a-In–Ga–Zn–O with cation ratio In:Ga:Zn = 1:3:6, O atom (bonded to 1 In, 1 Ga and 1 Zn; 2.75 Å from the defect) at an O vacancy holding two H (charge +2; as one H on metal and a hydroxyl; the missing O was bonded to 1 In, 1 Ga and 2 Zn; nearest metals Ga at 1.9 Å, Zn at 2.0 Å, Zn at 2.2 Å, In at 3.1 Å and Ga at 3.5 Å) by LAK on r2SCAN geometries (remark: such values missed their lab check; a learned potential made the glass) → quadrupole coupling C_Q of ¹⁷O 4.05 MHz
reaction CH2C* → CH2* + C* on Si-terminated HfSi(210) (axes b < c < a) by harmonic transition-state theory on rev-vdW-DF2 (remark: this method missed its lab check on barriers; the surface itself rearranges) → log10 of the backward rate constant in s⁻¹ (300 °C, per site at unit coverages) 1.7
H2O adsorbed on bare RuO2(110), coverage 0.85 per nm², intact by r2SCAN+rVV10 (remark: the slab's magnetism is unchecked; the slab's magnetism is probably much exaggerated) → net Bader charge on the adsorbate 0.10 e, work function change on adsorption -0.37 eV, magnitude of the adsorbate's Hirshfeld spin moment 0.00 μB
O-vacancy defect near the interface of an amorphous Al$_2$O$_3$ film on amorphous InGaZn$_4$O$_7$, 3.0 Å from interface 1 in a-Al$_2$O$_3$, coordinated by 3 Al, E$_F$ at the a-InGaZn$_4$O$_7$ VBM, chemical potential referenced to O$_2$ molecules by HISS (remark: one site in one model; includes a wider rearrangement of the stack; not converged with the cell's size; not checked against measurements) → formation energy (charge +1) 4.07 eV
aqueous conversion of [Sr(H2O)9]²⁺ (tricapped trigonal prismatic, singlet) to [Sr(H2O)7]²⁺ (capped trigonal prismatic, singlet), water gained or lost referenced to the liquid by ωB97M-V/SMD//B3LYP-D4 with no outer waters (remark: not checked against measurements) → standard Gibbs energy change at 25 °C 0.8 kJ/mol
amorphous oxide of Ga and Zn in the atomic ratio 2:1, Zn atom (bonded to 4 O; 3.12 Å from the defect) at interstitial H (charge -1; as H on metal; nearest metals Ga at 1.6 Å, Ga at 2.1 Å, Ga at 2.9 Å, Zn at 3.1 Å and Zn at 3.2 Å) by r2SCAN (remark: not checked against measurements; a learned potential made the glass; usually not the lowest form at this charge; includes a lasting rearrangement of the glass; without the cell's charged background, about 0.2 eV higher per unit of positive charge; with the core hole its sign may differ) → initial-state Zn 1s binding-energy shift (relative to its element's mean in the defect-free film) -0.24 eV, initial-state Zn 1s binding-energy shift (relative to the same atom without the defect) -0.01 eV
gaseous GeCl3(OMe), name: trichloro(methoxy)germane by binary-encounter-Bethe (BEB) theory on Hartree-Fock orbitals with an ωB97M-V threshold (remark: not checked against measurements) → total electron-impact ionization cross section at 12 eV 0.0977 Å², total electron-impact ionization cross section at 15 eV 1.22 Å², total electron-impact ionization cross section at 20 eV 4.65 Å², total electron-impact ionization cross section at 30 eV 9.81 Å², total electron-impact ionization cross section at 50 eV 14.3 Å², total electron-impact ionization cross section at 70 eV 15.3 Å²
a-In–Ga–Zn–O with cation ratio In:Ga:Zn = 5:1:6, O atom (bonded to 1 In, 1 Ga and 2 Zn; 2.68 Å from the defect) at an O vacancy holding two H (charge 0; as two H on metals; the missing O was bonded to 1 In, 1 Ga and 1 Zn; nearest metals Zn at 1.9 Å, Ga at 1.9 Å, In at 2.3 Å, Zn at 3.4 Å and Zn at 3.5 Å) by LAK on r2SCAN geometries (remark: such values missed their lab check; a learned potential made the glass) → quadrupole coupling C_Q of ¹⁷O 2.77 MHz
amorphous oxide of In and Zn in the atomic ratio 1:5, Zn atom (bonded to 4 O; 2.92 Å from the defect) at an O vacancy (charge +2; the missing O was bonded to 4 Zn; nearest metals Zn at 1.7 Å, Zn at 2.1 Å, Zn at 2.9 Å, Zn at 2.9 Å and Zn at 3.0 Å) by r2SCAN (remark: not checked against measurements; a learned potential made the glass; without the cell's charged background, about 0.2 eV higher per unit of positive charge; with the core hole its sign may differ) → initial-state Zn 1s binding-energy shift (relative to its element's mean in the defect-free film) 0.20 eV, initial-state Zn 1s binding-energy shift (relative to the same atom without the defect) 0.26 eV
Mo(110) slab with a p(2×1) array of O adatoms in threefold-coordinated hollows (½ monolayer), C atom (bonded to O and Mo, and to 3 Mo of the surface) of intact adsorbed Mo(CO)6, adsorbate coverage of 0.89 per nm² by r2SCAN+rVV10 (remark: at best metastable, as a reacted form is lower) → bond length C-O 1.29 Å, bond length C-Mo 2.31 Å, shortest bond length C-Mo (to the surface) 2.02 Å, longest bond length C-Mo (to the surface) 2.44 Å, height above the adsorbate-free surface's top heavy atom 0.5 Å
isolated Ir adatom on strained Ta(110) (in-plane ε$_{xx}$ = ε$_{yy}$ = −3%) by r2SCAN+rVV10 (remark: this method missed its lab check on metal adatoms) → adsorption energy from the free atom (negative if bound) -8.411 eV
zincblende GeSi in F-43m, point defect Na$_{i}$, each chemical potential set to the energy per atom of the pure element by HSE06 (remark: a lower state may be missing; not checked against measurements) → formation energy with Fermi level in mid gap 1.55 eV, most stable charge with Fermi level in mid gap 1 e, formation energy with Fermi level at valence band top (charge +1) 1.00 eV
Ir in Fm-3m by PBEsol + non-self-consistent spin-orbit coupling on rescaled r2SCAN geometries (remark: not checked against measurements) → bulk ballistic conductance per area at 300 K (along [1-10]) 1.94 ×10¹⁵ S/m²
alpha-Al$_2$O$_3$, vanadium dopant on an Al site, charge state -1, 3 unpaired electrons by PBEsol → on-site force constant of V (softest direction) 21.3 eV/Å², on-site force constant of V (intermediate direction) 24.4 eV/Å², on-site force constant of V (stiffest direction) 24.4 eV/Å²
the gas-phase reaction Si(iBu)4 → Si(iBu)3 + iBu by a collision-limit estimate on ωB97M-V//PBE0-D3(BJ) (remark: not checked against measurements) → log10 of an upper bound on the high-pressure rate constant in s⁻¹ (200 °C) -19.9, log10 of an upper bound on the high-pressure rate constant in s⁻¹ (300 °C) -12.5, log10 of an upper bound on the high-pressure rate constant in s⁻¹ (400 °C) -7.4
RuO4 adsorbed on bare α-quartz SiO2(0001), closed by siloxane bridges, coverage 0.70 per nm², intact by RPBE-D3//r2SCAN+rVV10 (remark: not checked against measurements) → adsorption energy (negative if bound) -0.36 eV